Calculated properties

crystal & symmetry & system & functional & remark & result \\
\hline
amorphous Al$_{2}$O$_{3}$ with 7.2 F atoms/nm² & - & surface Al atom (bonded to 4 O and F, and to O of the adsorbate; 1.7 Å below the adsorbate-free surface's top heavy atom) beside intact adsorbed hexafluoroacetylacetone (enol), adsorbed at an areal density of 0.90/nm² & HSE06 ΔSCF on r2SCAN+rVV10 geometries & its lab check passed, but had no case like this; one small patch, and a learned potential made the glass; the surface is metastable, as it has a lower form & core-level Al 2p3/2 binding-energy shift (relative to the substrate's own line) 0.72 eV \\
ZnTe & - & Ga-on-Zn substitution (GaZn), q = +1, defect density 1×10²⁰ cm⁻³, without phonon-carrier scattering & PBEsol (partly with r2SCAN force constants) + T-matrix and Boltzmann transport & the same calculation in r2SCAN missed its lab check on dopants that give free carriers; the defect's scattering is probably a little low & mean phonon-defect scattering rate (0.5 THz) 0.019 ns⁻¹; mean phonon-defect scattering rate (1 THz) 0.43 ns⁻¹; mean phonon-defect scattering rate (1.5 THz) 7.6 ns⁻¹; mean phonon-defect scattering rate (2 THz) 6.2 ns⁻¹ \\
cubic Y$_{2}$O$_{3}$ & Ia-3 & Sc-on-Y substitution (ScY), Y site with 6 O ligands, mean bond length 2.28 Å, net spin moment 0 μB when the charge is 0 and 1 μB when it is -1 & r²SCAN & the host also self-traps holes; such energies were too low in their lab check & vertical emission energy if radiative (hole capture at charge -1) 3.35 eV \\
the gas-phase ion-pair formation e⁻ + C5Me5H → C9H13⁺ (SMILES CC1=C(C)C(C)=C(C)[CH]1) + CH3⁻ + e⁻ & - & parent molecule: pentamethylcyclopentadiene & CCSD(T)//ωB97X-D3(BJ) & not checked against measurements; a ground state's spin is unsure & thermochemical threshold energy at 0 K 10.15 eV \\
reaction Ru(Me-amd)2(CO)2* → Ru(Me-amd)2(CO)* + CO* on Ru(0001) precovered with 1.9 Me-amd per nm² & - & 1.59 nm² cell, Me-amd: N,N'-dimethylacetamidinate & harmonic transition-state theory on optB88-vdW//rev-vdW-DF2 & the same calculation in rev-vdW-DF2 missed its lab check on clean surfaces' barriers; no saddle, as the path falls straight to the products; may be too fast, as any rise to the separated fragments isn't counted & log10 of the forward rate constant in s⁻¹ (200 °C) 11.1; log10 of the forward rate constant in s⁻¹ (300 °C) 11.4; log10 of the forward rate constant in s⁻¹ (400 °C) 11.7; log10 of the reaction probability per collision from the gas (300 °C, if the layer doesn't block it) 0.0 \\
amorphous 2:1:3 indium-gallium-zinc oxide & - & O atom (bonded to 1 In, 1 Ga and 2 Zn; 2.84 Å from the defect) at an O vacancy (charge 0; the missing O was bonded to 3 In and 1 Zn; nearest metals In at 1.9 Å, Zn at 2.3 Å, In at 2.4 Å, In at 2.5 Å and Zn at 2.8 Å) & HSE06 on r2SCAN geometries & such values missed their lab check; a learned potential made the glass; it may ionize in a larger cell & quadrupole coupling C_Q of ¹⁷O -2.33 MHz \\
amorphous 2:1:2 indium-gallium-zinc oxide & - & In atom (bonded to 6 O at 2.04 to 2.33 Å), no defects, quench #5 & HSE06 on r2SCAN geometries & such values missed their lab check, which had only other elements; a learned potential made the glass & quadrupole coupling C_Q of ¹¹⁵In 180 MHz \\
wurtzite GaN & P63mc & Ge on Ga's site next to Li on Ga's site, charge +1, spin 1, about C1 symmetry, nucleus: Ga with 4 N at 1.93 to 1.95 Å, 1.95 Å from the atom with the most spin & r2SCAN on HSE06 geometries & the isotropic part lacks core polarization; in a test radical the isotropic part was over 25% off the all-electron value & isotropic ⁶⁹Ga hyperfine coupling a -49.6 MHz; axial ⁶⁹Ga hyperfine coupling b (A∥ = a + 2b) -0.60 MHz \\
wurtzite BeO & - & Li–Li complex (LiBe–LiBe), ground-state structure at each charge state q & HSE06 & its two charges lie on unlike sites or axes; not checked against measurements & transition level above the valence band top at a hydrostatic volume change of -1.5% (0/-1) 0.919 eV; transition level above the valence band top at a hydrostatic volume change of +1.5% (0/-1) 0.981 eV; transition level above the valence band top at -2% biaxial strain in the (001) plane (0/-1) 1.130 eV; transition level above the valence band top at +2% biaxial strain in the (001) plane (0/-1) 0.709 eV; transition level above the valence band top at -1% strain under uniaxial stress along [100] in the most favourable orientation (0/-1) 1.098 eV; transition level above the valence band top at +1% strain under uniaxial stress along [100] in the most favourable orientation (0/-1) 0.971 eV \\
alpha-quartz SiO2 & P3221 & Hf on Si's site next to interstitial O, charge +2, spin 1, about C1 symmetry, nucleus: Hf with 6 O at 1.89 to 2.62 Å, part of the defect, 3.44 Å from the atom with the most spin & DD-PBE0 on HSE06 geometries & the isotropic part lacks core polarization & isotropic ¹⁷⁷Hf hyperfine coupling a -0.51 MHz; axial ¹⁷⁷Hf hyperfine coupling b (A∥ = a + 2b) 0.05 MHz \\
amorphous Ga-Zn-O with Ga:Zn = 2:1 & - & Zn atom (bonded to 5 O; 3.12 Å from the defect) at interstitial H (charge -1; as a hydroxyl; nearest metals Ga at 2.4 Å, Zn at 2.7 Å, Ga at 2.7 Å, Ga at 3.0 Å and Zn at 3.1 Å) & r²SCAN & not checked against measurements; a learned potential made the glass; metals trap two of the electrons; without the cell's charged background, about 0.2 eV higher per unit of positive charge; with the core hole its sign may differ & initial-state Zn 1s binding-energy shift (relative to its element's mean in the defect-free film) -0.04 eV; initial-state Zn 1s binding-energy shift (relative to the same atom without the defect) 0.09 eV \\
CH$_{3}$OH on acac-precovered Rh(111) (1.3 acac/nm²) & - & 1.57 nm² cell, acac: acetylacetonate & RPBE//rev-vdW-DF2 & the same calculation in rev-vdW-DF2 missed its lab check on clean surfaces & adsorption energy (negative if bound) -0.07 eV \\